Calculated properties

formula; space group; system; method; remark; result
SrPt2CuSi2; P-3m1; -; HSE06 hybrid DFT; doubtful: it includes the strain energy of another functional's geometry; formation enthalpy -0.82 eV per atom
Y4ZnAl3; P4/mmm; (110) surface, 7.5 Å film; HSE06 hybrid DFT; -; calculated band-gap energy 0.00 eV
Fe2Ge3; P-4c2, No. 116; C_i⁰ defect, simulation box of 40 atoms; r2SCAN meta-GGA; doubtful; greatest distance moved by any host atom 0.513 Å
Ti6ZnBi; Pm-3, No. 200; Bi_Zn⁰ defect, simulation box of 32 atoms; DFT (PBEsol); -; D(E) averaged from about 0.4 eV below to about 0.4 eV above EF 1.401 states/eV per atom
Zr5Te6; P-3m1, No. 164; Hf_Zr defect (site 4 of 4), 1 of 15 replaced; r2SCAN meta-GGA; -; "unit cell dimension a 11.81 Å; c 7.146 Å; doped-site bond distance d_avg, averaged over the 11 nearest neighbours 3.250 Å; volume change per atom -0.219 %"
MnP-type WP; Pnma; (010) surface, 8.1 Å film; rMS-RPBEl; -; D(E) averaged from about 0.2 eV below to about 0.2 eV above EF 0.612 states/eV per atom
V3Mo; Fm-3m, No. 225; (110) surface, film thickness 8.5 Å; r2SCAN meta-GGA; -; D(E) averaged from about 0.2 eV below to about 0.2 eV above EF 1.163 states/eV per atom
ordered Sn0.25Ge0.1875Si0.5625; Pm, No. 6; V_Ge⁰ defect (next to 2 Ge, 1 Si and 1 Sn), simulation box of 32 atoms; r2SCAN meta-GGA; -; calculated E_gap (HOMO-LUMO) 0.000 eV
ordered SnTe0.25S1.75; Fmm2, No. 42; -; r2SCAN+D3(BJ); -; compression modulus 27 GPa
ordered CdSnP1.5Sb0.5; C2, No. 5; -; r2SCAN meta-GGA; -; cell volume per atom 27.6 Å³/atom
alpha-PbO2-type tin dioxide; Pbcn, No. 60; Au_Sn defect, 1 of 8 replaced; PBEsol+SOC; -; "net spin magnetisation per cell 0.987 Bohr magnetons; largest single-site spin moment (m_max) 0.384 Bohr magnetons; magnitude of the largest atomic orbital magnetic moment 0.176 Bohr magnetons"
Sc5Ru4Rh; P4/mmm, No. 123; -; DFT (PBEsol); without LO-TO splitting; top zone-centre optical mode 307 1/cm
ScGeSb3Te7; P3m1, No. 156; Si_Sb defect (site 3 of 3), 1 of 9 replaced; r2SCAN+rVV10; doubtful: the moment doesn't fit the electron count, so bands are partly filled on this k-mesh; "net spin magnetisation per cell 0.556 Bohr magnetons; largest single-site spin moment (m_max) 0.090 Bohr magnetons"
MgHf4InC2; P-6m2, No. 187; Sn_In defect, 1 of 4 replaced; DFT (PBEsol); -; D(E) averaged from about 0.4 eV below to about 0.4 eV above EF 0.467 states/eV per atom
Mo4BSi; P4/mcc, No. 124; -; r2SCAN+SOC; -; D(E) averaged from about 0.4 eV below to about 0.4 eV above EF 0.667 states/eV per atom
La8SiSb5; I-4, No. 82; La_i⁰ defect, 28-atom simulation cell, with respect to the elemental phases; PET-OMAD-S (machine-learned potential); -; defect formation energy 1.05 eV
ordered CdS0.4Se0.4Te0.2; Cm, No. 8; (010) surface, film thickness 8.6 Å; SCAN+rVV10; -; valence band maximum below the vacuum level 5.96 eV
Nb2Co3Ag; Ama2; (010) surface, 4.1 Å film; DFT (PBEsol); -; net magnetic moment μ 0.34 μB per atom
Pd3Ni7; P-6m2; -; AM05; -; "D(E) averaged from about 0.4 eV below to about 0.4 eV above EF 1.665 states/eV per atom; spin polarization near the Fermi level -59.11 %; largest single-site spin moment (m_max) 0.749 Bohr magnetons"
Co3Ni; R-3m, No. 166; (11-20) surface, film thickness 4.9 Å; HSE06 hybrid DFT; -; E_vac − EF 4.32 eV
BiSbAs2; R3m, No. 160; Te_As defect (next to 3 Sb), 1 of 14 replaced; r2SCAN meta-GGA; -; D(E) averaged from about 0.4 eV below to about 0.4 eV above EF 0.263 states/eV per atom
Ti2Ni; Cmcm, No. 63; -; DFT-LDA; -; D(E) averaged from about 0.4 eV below to about 0.4 eV above EF 1.140 states/eV per atom
ordered Mg0.2Hg0.4Zn0.4Te; R3m, No. 160; -; HISS; -; calculated band-gap energy 1.35 eV
BeHgZnTe3; Imm2, No. 44; (010) surface, film thickness 6.4 Å; DFT (PBEsol); -; valence band maximum below the vacuum level 4.93 eV
Ni3Cu3Sn2; Pmmm; neutral Sn-on-Ni antisite (next to 4 Cu, 4 Ni and 4 Sn), 32-atom cell, from the pure elements; r2SCAN meta-GGA; -; defect formation energy 1.53 eV
LuCuO2; P63/mmc; -; r2SCAN meta-GGA; -; "unit cell dimension a 3.427 Å; c 11.38 Å"
Cs2CuAuI6; I4/mmm, No. 139; V_I⁰ defect (6-fold site), 30-atom simulation cell, with respect to the elemental phases; r2SCAN+D4; doubtful: it includes the strain energy of another functional's geometry; defect formation energy 1.10 eV
ScGeSe3; Cmc21, No. 36; 2D form, 2-layer; r2SCAN meta-GGA; -; D(E) averaged from about 0.2 eV below to about 0.2 eV above EF 0.225 states/eV per atom
GdCu2Ge2; I4/mmm, No. 139; (100) surface, film thickness 8.1 Å; HSE06 hybrid DFT; -; "D(E) averaged from about 0.2 eV below to about 0.2 eV above EF 0.374 states/eV per atom; spin polarization near the Fermi level 26.26 %; largest single-site spin moment (m_max) 7.255 Bohr magnetons"
Ba2AlTaO6; Fm-3m; neutral O vacancy, 40-atom cell; r2SCANh; -; "calculated max. energy gap near EF 3.028 eV; calculated E_gap (HOMO-LUMO) 1.617 eV"
Pd7Au6Sn3; P4/mmm, No. 123; C_i⁰ defect, simulation box of 32 atoms; r2SCAN meta-GGA; -; greatest distance moved by any host atom 0.370 Å
HfVS2Se2; Pm, No. 6; 2D form, 2-layer; HSE06+D3(BJ); doubtful: the cells may be in different spin or electronic states, so their differences needn't come from the stated change; "D(E) averaged from about 0.2 eV below to about 0.2 eV above EF 0.148 states/eV per atom; spin polarization near the Fermi level 41.68 %; largest single-site spin moment (m_max) 1.450 Bohr magnetons"